Calculated properties

When ZrAuLi2 (space group Pmm2) is calculated with PBEsol, the B_0 is 41 GPa.
We ran MACE-MPA-0 (machine-learned potential) on HfPtAg2 (space group I4/mmm) and found that its B_0 is 154 GPa.
When Ba2AgP (space group R3m) is calculated with PBEsol, the B_0 is 24 GPa.
We ran PBEsol on Zr3Rh6Fe2Co (space group C2/m) (remark: not the ground state) and found that its B_0 is 181 GPa.
We ran PET-OMat-S (machine-learned potential) on Hf3Zn2CdGa6 (space group C2/m) and found that its B_0 is 94 GPa.
When HgPb3Se3Te (space group R3m) is calculated with PBEsol, the B_0 is 25 GPa.
When TaMoRhPt (space group Pmmm) is calculated with PET-OMAD-S (machine-learned potential), the B_0 is 289 GPa.
We ran PBEsol on NaAgTiF6 (space group P312) and found that its B_0 is 27 GPa.
When Sr2Li2CoO2S2 (space group I4/mmm) is calculated with PBEsol, the B_0 is 74 GPa.
We ran PBEsol on TaZn3 (space group P4/mmm) and found that its B_0 is 133 GPa.
We ran LDA on Ca2CdI6 (space group C2/m) and found that its B_0 is 17 GPa.
We ran HSE06 on ScZrGa (space group I4mm) and found that its B_0 is 91 GPa.
We ran HSE06 on Ba3GaO (space group Pm-3m) and found that its B_0 is 34 GPa.
When TaSiC2 (space group R3m) is calculated with PBEsol, the B_0 is 209 GPa.
When Pd5Au (space group P4/mmm) is calculated with EAM (force field), the B_0 is 187 GPa.
We ran SevenNet-l3i5 (machine-learned potential) on Zr3TaC (space group Pm-3m) and found that its B_0 is 140 GPa.